DFT results

Calculations on ordered Hg0.5Zn0.5Te (P-4m2) with PBEsol yield a volume per atom of 31.0 Å3/atom.